Computed values

Formula, System, Theory, Remark, Result
clean (11-20)-oriented AlN surface, "reaction SiH2Cl2(g) → SiH2Cl* + Cl* (dissociative adsorption; SiH2Cl goes to the N atom and Cl to the Al atom) at two bonded surface atoms (bare Al and bare N), 1.07 nm² cell", HSE06-D3(BJ)//r²SCAN+rVV10, "its k-points omit Γ, so the gap may be too wide", calculated initial band gap E_g of the thin slab with its surface states 4.75 eV; ε_HOMO of the starting slab relative to the vacuum level -6.55 eV; position of the initial slab's lowest empty electronic state relative to E_vac -1.80 eV; calculated thin-slab E_g including surface states in the adsorbed-product state 4.31 eV
amorphous gallium-zinc oxide (1:1 Ga:Zn), "Ga atom (bonded to 4 O at 1.82 to 1.86 Å), defect-free, quenched sample 7", r²SCAN with semicore states, such values missed their lab check; a learned potential made the glass, ⁷¹Ga NMR quadrupolar coupling parameter C_Q 8.1 MHz